First-principles data

* distorted cubic TaN(100), bare, with adsorbed BCl3, non-dissociative adsorption, θ = 0.65 nm⁻²: r2SCAN+rVV10 (remark: this method missed its lab check; distant slab atoms move, so it may depend on the cell's size; the thin slab distorts; the surface is metastable, as it has a lower form; a bond of the surface opens) adsorption energy (negative if bound) -3.15 eV
* W(CO)6 on the clean, siloxane-closed (0001) surface of α-quartz SiO2, non-dissociative adsorption, θ = 0.70 nm⁻²: HSE06-D3//r2SCAN+rVV10 (remark: not checked against measurements) adsorption energy (negative if bound) -0.48 eV
* CH3F adsorbed on CoSi(100) exposing both Co and Si atoms: optB88-vdW//rev-vdW-DF2 (remark: the same calculation in rev-vdW-DF2 missed its lab check) adsorption energy E_ads (negative = bound) -0.40 eV, reaction energy to form it from the gases CH4, HF and H2 0.67 eV
* AlMe2Cl adsorbed on Pt(111), with a quarter layer of O in fcc hollows (2×2), coverage 0.94 per nm², intact: r2SCAN+rVV10 (remark: not checked against measurements; counts from the monomer, though the vapour can be largely dimers; at best metastable, as a reacted form is lower in r2SCAN+rVV10) adsorption energy (negative if bound) -1.94 eV